HSE06 on r2SCAN geometries gives an In atom (bonded to 5 O at 2.05 to 2.21 Å) in InGaZnO4 (amorphous) (no defects, quench #4) (remark: such values missed their lab check, which had only other elements; a learned potential made the glass) a ¹¹⁵In NQCC (C_Q) of 237 MHz.